Relaxed structures from a DFT study of N on O's site next to Ti on Hf's site in HfZrO4 (Pc); polar orthorhombic phase, Hf and Zr in alternate (001) planes, at a 3-fold site of O

They can include metastable forms, forms that only their symmetry keeps from distorting, and reference structures, such as a clean host or a free molecule. Many lattices were held, and may come from another functional. Learned potentials proposed many of the starting structures, and made any amorphous part.

A supercell with the defect (15 Hf, 1 N, 63 O, 1 Ti and 16 Zr atoms, charge +3), relaxed in r2SCAN:
96
Lattice="10.5309 0 -0.0159 -0.0154 5.0511 10.1562 5.2654 -10.1022 -0.008" pbc="T T T"
Hf 8.085 -6.215 0.008
Hf 10.713 -3.898 0.012
Hf 2.799 -1.16 0.015
Hf 8.089 -1.202 0.012
O 11.967 -5.253 1.247
O 4.052 -4.852 1.231
O 6.69 -0.16 1.228
O 4.058 0.239 1.236
O 6.685 -5.215 1.256
O 9.334 -4.853 1.282
O 1.425 -0.178 1.277
O 9.319 0.197 1.26
O 5.972 -7.923 1.797
O 11.234 -7.91 1.77
O 8.606 -7.196 1.823
O 13.883 -7.212 1.756
O 5.956 -2.858 1.798
O 8.592 -2.165 1.837
O 11.288 -2.874 1.861
O 3.394 -2.135 1.86
Zr 13.078 -3.881 2.435
Zr 5.188 -1.079 2.387
Zr 5.122 -6.226 2.516
Zr 7.728 -3.874 2.542
Zr 10.374 -1.177 2.519
Zr 2.471 1.206 2.52
Zr 7.758 1.216 2.525
Zr 10.398 -6.213 2.551
O 6.533 -5.297 3.82
O 11.792 -5.051 3.826
O 9.102 -4.855 3.842
O 3.917 -4.804 3.807
O 1.228 -0.196 3.841
O 6.471 -0.183 3.792
O 3.884 0.088 3.8
O 9.116 0.188 3.818
O 12.42 -7.858 4.315
O 15.073 -7.219 4.329
O 6.983 -2.796 4.329
O 9.814 -7.243 4.353
O 9.86 -2.217 4.362
O 1.936 2.123 4.397
O 12.985 -2.658 4.52
Hf 8.073 -6.266 5.067
Hf 13.348 -6.205 5.054
Hf 5.49 -4.023 5.149
Hf 8.079 -1.186 5.059
Ti 2.713 -0.765 5.073
Hf 5.459 1.18 5.073
Hf 10.664 1.193 5.074
Hf 10.605 -3.928 5.155
N 3.718 -2.462 5.212
O 6.666 -5.255 6.347
O 11.918 -5.287 6.332
O 9.293 -4.894 6.349
O 6.698 -0.197 6.311
O 11.961 -0.159 6.332
O 4.017 0.184 6.303
O 9.321 0.159 6.334
O 14.555 -4.907 6.362
O 3.335 -2.263 6.588
O 8.589 -2.209 6.837
O 5.922 -2.876 6.872
O 11.237 -2.899 6.872
O 5.928 2.118 6.902
O 0.663 2.157 6.91
O 3.301 2.886 6.908
O 8.572 2.861 6.856
Zr 10.351 -6.284 7.633
Zr 15.616 -6.272 7.644
Zr 12.95 -3.983 7.633
Zr 10.363 -1.196 7.609
Zr 5.164 -1.145 7.621
Zr 7.755 1.176 7.611
Zr 7.722 -3.858 7.655
Zr 2.457 1.213 7.658
O 6.465 -5.237 8.907
O 11.739 -5.246 8.882
O 9.102 -4.868 8.89
O 14.357 -4.896 8.901
O 6.493 -0.196 8.886
O 11.744 -0.188 8.883
O 3.86 0.17 8.865
O 9.121 0.188 8.901
O 4.483 -2.23 9.322
O 7.144 -2.842 9.44
O 12.415 -2.84 9.353
O 9.768 -2.191 9.401
O 7.164 2.19 9.428
O 1.905 2.185 9.486
O 9.8 2.844 9.466
O 4.523 2.866 9.464
Hf 5.41 -3.876 10.145
Hf 10.69 -3.837 10.108
Hf 13.324 -1.178 10.109
Hf 5.443 1.186 10.138

A supercell with the defect (15 Hf, 1 N, 63 O, 1 Ti and 16 Zr atoms, charge +3), relaxed in HSE06:
96
Lattice="10.5309 0 -0.0159 -0.0154 5.0511 10.1562 5.2654 -10.1022 -0.008" pbc="T T T"
Hf 5.421 -8.92 -0.002
Hf 8.083 -6.219 0.018
Hf 5.457 -3.858 -0.007
Hf 10.711 -3.892 0.02
Hf 2.795 -1.165 0.024
Hf 8.089 -1.208 0.02
O 4.059 -4.857 1.24
O 6.699 -0.149 1.235
O 4.07 0.232 1.237
O 6.695 -5.201 1.263
O 11.979 -5.239 1.25
O 9.346 -4.864 1.289
O 1.435 -0.165 1.283
O 9.33 0.187 1.266
O 13.896 -7.225 1.741
O 5.984 -7.905 1.786
O 11.248 -7.893 1.756
O 8.62 -7.21 1.81
O 11.304 -2.856 1.849
O 5.971 -2.836 1.784
O 8.608 -2.181 1.823
O 3.41 -2.147 1.85
Zr 13.077 -3.881 2.439
Zr 5.19 -1.069 2.384
Zr 5.119 -6.225 2.525
Zr 10.371 -1.178 2.53
Zr 2.466 1.212 2.525
Zr 7.758 1.223 2.532
Zr 10.397 -6.214 2.557
Zr 7.724 -3.869 2.552
O 6.519 -5.286 3.823
O 11.776 -5.031 3.824
O 9.088 -4.869 3.844
O 3.905 -4.813 3.81
O 1.221 -0.189 3.847
O 6.456 -0.168 3.791
O 3.869 0.082 3.797
O 9.104 0.177 3.82
O 12.412 -7.844 4.297
O 9.805 -7.251 4.339
O 15.063 -7.231 4.312
O 6.979 -2.79 4.317
O 9.851 -2.23 4.347
O 1.924 2.135 4.377
O 13.018 -2.638 4.519
Hf 8.068 -6.272 5.074
Hf 13.349 -6.21 5.063
Hf 8.077 -1.191 5.07
Ti 2.722 -0.763 5.078
Hf 5.46 1.189 5.082
Hf 10.664 1.196 5.083
Hf 5.491 -4.017 5.161
Hf 10.589 -3.931 5.166
N 3.717 -2.452 5.218
O 11.922 -5.279 6.335
O 6.709 -0.186 6.318
O 11.977 -0.146 6.334
O 9.332 0.147 6.34
O 4.03 0.17 6.304
O 6.672 -5.241 6.352
O 9.296 -4.91 6.356
O 14.561 -4.915 6.366
O 3.338 -2.278 6.577
O 8.598 -2.226 6.825
O 8.584 2.845 6.842
O 5.932 -2.862 6.866
O 11.239 -2.89 6.859
O 5.941 2.134 6.89
O 0.673 2.175 6.896
O 3.313 2.865 6.893
Zr 10.345 -6.288 7.64
Zr 12.942 -3.982 7.635
Zr 10.359 -1.201 7.616
Zr 5.161 -1.146 7.629
Zr 7.752 1.178 7.62
Zr 15.611 -6.273 7.651
Zr 7.715 -3.855 7.666
Zr 2.451 1.215 7.667
O 6.446 -5.224 8.909
O 11.72 -5.231 8.88
O 9.083 -4.883 8.891
O 14.338 -4.908 8.9
O 6.476 -0.183 8.888
O 11.726 -0.176 8.884
O 3.844 0.158 8.864
O 9.105 0.176 8.904
O 12.405 -2.829 9.335
O 4.475 -2.238 9.309
O 7.135 -2.831 9.428
O 9.756 -2.203 9.384
O 7.153 2.202 9.411
O 9.788 2.832 9.448
O 4.512 2.854 9.449
O 1.893 2.198 9.47
Hf 10.69 -3.829 10.113
Hf 13.322 -1.184 10.113

A supercell with the defect (15 Hf, 1 N, 63 O, 1 Ti and 16 Zr atoms, charge +3), relaxed in PBEsol:
96
Lattice="10.5309 0 -0.0159 -0.0154 5.0511 10.1562 5.2654 -10.1022 -0.008" pbc="T T T"
Hf 8.086 -6.214 0.008
Hf 10.714 -3.897 0.012
Hf 2.799 -1.16 0.014
Hf 8.09 -1.204 0.012
O 4.052 -4.853 1.239
O 6.691 -0.156 1.233
O 4.057 0.241 1.24
O 11.967 -5.252 1.254
O 6.684 -5.212 1.262
O 9.334 -4.854 1.29
O 1.426 -0.176 1.286
O 9.32 0.196 1.268
O 5.977 -7.918 1.796
O 11.238 -7.907 1.767
O 8.612 -7.199 1.821
O 13.888 -7.217 1.753
O 5.963 -2.849 1.794
O 8.6 -2.169 1.833
O 11.295 -2.868 1.856
O 3.402 -2.139 1.851
Zr 13.078 -3.882 2.434
Zr 5.186 -1.072 2.384
Zr 5.119 -6.224 2.516
Zr 10.396 -6.213 2.55
Zr 7.725 -3.874 2.54
Zr 10.374 -1.175 2.519
Zr 2.47 1.204 2.522
Zr 7.755 1.214 2.524
O 6.531 -5.3 3.821
O 11.789 -5.047 3.829
O 9.098 -4.856 3.844
O 3.913 -4.805 3.809
O 1.226 -0.199 3.846
O 6.471 -0.186 3.794
O 3.887 0.09 3.802
O 9.116 0.189 3.822
O 12.42 -7.861 4.309
O 9.815 -7.24 4.348
O 15.073 -7.216 4.325
O 6.989 -2.802 4.325
O 9.86 -2.216 4.357
O 1.936 2.119 4.392
O 13.003 -2.654 4.505
Hf 8.071 -6.266 5.065
Hf 13.348 -6.204 5.051
Hf 5.491 -4.02 5.148
Hf 8.082 -1.188 5.058
Ti 2.716 -0.765 5.077
Hf 5.46 1.179 5.071
Hf 10.665 1.193 5.075
Hf 10.598 -3.93 5.157
N 3.722 -2.467 5.21
O 11.911 -5.29 6.338
O 6.7 -0.195 6.317
O 11.959 -0.158 6.341
O 4.019 0.182 6.312
O 9.321 0.158 6.341
O 6.662 -5.253 6.356
O 9.286 -4.898 6.356
O 14.548 -4.901 6.369
O 3.329 -2.265 6.572
O 8.593 -2.213 6.835
O 5.923 -2.868 6.869
O 11.238 -2.898 6.871
O 5.931 2.12 6.899
O 0.665 2.163 6.907
O 3.304 2.879 6.903
O 8.574 2.86 6.852
Zr 10.345 -6.285 7.629
Zr 15.61 -6.269 7.643
Zr 12.942 -3.989 7.632
Zr 10.361 -1.194 7.609
Zr 5.162 -1.139 7.62
Zr 7.752 1.176 7.609
Zr 7.715 -3.857 7.655
Zr 2.452 1.212 7.657
O 6.46 -5.235 8.912
O 11.735 -5.248 8.884
O 9.098 -4.867 8.891
O 14.353 -4.893 8.905
O 6.491 -0.195 8.889
O 11.741 -0.188 8.887
O 3.858 0.172 8.869
O 9.119 0.19 8.904
O 12.414 -2.841 9.345
O 4.483 -2.227 9.314
O 7.143 -2.842 9.434
O 9.767 -2.188 9.395
O 7.164 2.187 9.421
O 1.905 2.184 9.478
O 9.8 2.846 9.458
O 4.523 2.869 9.456
Hf 5.409 -3.874 10.146
Hf 10.69 -3.836 10.105
Hf 13.324 -1.179 10.108
Hf 5.443 1.188 10.138

A supercell with the defect (15 Hf, 1 N, 63 O, 1 Ti and 16 Zr atoms, charge +3), relaxed in RPBE:
96
Lattice="10.5309 0 -0.0159 -0.0154 5.0511 10.1562 5.2654 -10.1022 -0.008" pbc="T T T"
Hf 8.087 -6.214 0.001
Hf 10.715 -3.9 0.001
Hf 2.801 -1.159 0.004
Hf 8.092 -1.202 0.004
O 11.952 -5.266 1.247
O 4.04 -4.845 1.225
O 6.679 -0.169 1.225
O 4.044 0.251 1.235
O 6.67 -5.228 1.252
O 9.32 -4.84 1.279
O 1.413 -0.19 1.275
O 9.307 0.209 1.258
O 5.963 -7.933 1.817
O 11.222 -7.92 1.791
O 8.596 -7.184 1.846
O 13.872 -7.203 1.777
O 5.937 -2.873 1.825
O 11.274 -2.885 1.878
O 8.579 -2.153 1.857
O 3.38 -2.124 1.876
Zr 13.073 -3.879 2.425
Zr 5.18 -1.082 2.384
Zr 5.118 -6.221 2.506
Zr 10.396 -6.206 2.543
Zr 7.723 -3.878 2.53
Zr 10.371 -1.175 2.508
Zr 2.47 1.202 2.513
Zr 7.752 1.212 2.515
O 6.543 -5.313 3.809
O 11.803 -5.065 3.82
O 3.922 -4.791 3.794
O 9.11 -4.835 3.834
O 1.231 -0.206 3.827
O 6.475 -0.207 3.789
O 3.897 0.096 3.795
O 9.123 0.203 3.809
O 12.441 -7.886 4.331
O 15.094 -7.196 4.346
O 6.995 -2.81 4.336
O 9.839 -7.218 4.37
O 9.878 -2.194 4.376
O 1.962 2.097 4.418
O 12.971 -2.668 4.515
Hf 13.347 -6.205 5.042
Hf 8.082 -1.186 5.047
Hf 8.076 -6.264 5.059
Hf 5.488 -4.021 5.133
Hf 10.613 -3.92 5.144
Ti 2.705 -0.763 5.063
Hf 5.458 1.176 5.065
Hf 10.663 1.193 5.066
N 3.716 -2.464 5.204
O 6.654 -5.268 6.344
O 11.907 -5.298 6.33
O 9.282 -4.879 6.344
O 6.686 -0.208 6.309
O 11.945 -0.177 6.331
O 4.003 0.195 6.305
O 9.307 0.172 6.331
O 14.543 -4.897 6.358
O 3.331 -2.255 6.587
O 5.915 -2.883 6.883
O 11.235 -2.907 6.891
O 8.581 -2.199 6.854
O 5.916 2.106 6.924
O 11.184 2.143 6.914
O 3.29 2.9 6.93
O 8.56 2.872 6.877
Zr 10.351 -6.278 7.621
Zr 15.615 -6.269 7.631
Zr 12.952 -3.99 7.625
Zr 7.719 -3.861 7.642
Zr 10.36 -1.193 7.599
Zr 5.162 -1.142 7.61
Zr 2.455 1.208 7.646
Zr 7.752 1.171 7.601
O 6.478 -5.252 8.897
O 11.754 -5.267 8.875
O 9.117 -4.851 8.879
O 14.372 -4.881 8.892
O 6.504 -0.214 8.878
O 11.757 -0.205 8.873
O 3.872 0.184 8.856
O 9.133 0.202 8.891
O 4.499 -2.214 9.33
O 12.436 -2.862 9.365
O 9.789 -2.169 9.416
O 7.187 2.163 9.447
O 7.164 -2.863 9.453
O 1.93 2.159 9.502
O 4.547 2.891 9.479
O 9.824 2.867 9.481
Hf 5.413 -3.879 10.138
Hf 10.692 -3.841 10.1
Hf 13.325 -1.177 10.103
Hf 5.442 1.184 10.127
